Calculated properties

formula  space group  case  theory  remark  result
RbKOsO2F4  Cm  at a pressure of 4 GPa  DFT-HSE06  -  computed lowest direct bandgap 3.205 eV
Cd2Pb4Se3S3  P1  -  DFT-r2SCAN  doubtful  electron effective mass 0.24 m_e